Computed values

formula & symmetry & functional & result \\
\hline
hexagonal Y$_{6}$IrGe$_{2}$ & P$\bar{6}$2m, No. 189 & DFT (r2SCAN) & 4p-projected electron count per Ge site in the occupied bands 3.3; DOS-weighted average of E − E$_{F}$ over occupied Ge 4p states -2.20 eV \\
Pt4SeS3 & P-4m2 & DFT (r2SCAN) & 5d-projected electron count per Pt site in the occupied bands 8.7; Pt 5d-band center vs. VBM (occupied states) -2.68 eV; 4p-projected electron count per Se site in the occupied bands 4.3; Se 4p-band center vs. VBM (occupied states) -4.24 eV; 3p-projected electron count per S site in the occupied bands 4.4; S 3p-band center vs. VBM (occupied states) -4.63 eV \\
tetragonal YbHfRh$_{2}$ & P4/mmm, No. 123 & DFT (r2SCAN) & 5d-projected electron count per Yb site in the occupied bands 1.9; DOS-weighted average of E − E$_{F}$ over occupied Yb 5d states -2.67 eV; 4f-projected electron count per Yb site in the occupied bands 13.6; DOS-weighted average of E − E$_{F}$ over occupied Yb 4f states -0.72 eV; 5d-projected electron count per Hf site in the occupied bands 2.8; DOS-weighted average of E − E$_{F}$ over occupied Hf 5d states -3.31 eV \\
trigonal Y$_{2}$Au$_{12}$Si$_{7}$ & P$\bar{3}$, No. 147 & DFT (r2SCAN) & 4d-projected electron count per Y site in the occupied bands 2.1; DOS-weighted average of E − E$_{F}$ over occupied Y 4d states -3.12 eV; 5d-projected electron count per Au site in the occupied bands 9.6; DOS-weighted average of E − E$_{F}$ over occupied Au 5d states -5.57 eV; 3p-projected electron count per Si site in the occupied bands 3.1; DOS-weighted average of E − E$_{F}$ over occupied Si 3p states -4.42 eV \\